wurtzite CuCl [P63mc] by HSE06 -> theoretical smallest direct gap 2.474 eV; vs experiment: CuCl (F-43m): band gap = 3.4 eV (direct)
cubic perovskite CaHfO3 by PBE0 -> theoretical smallest direct gap 6.470 eV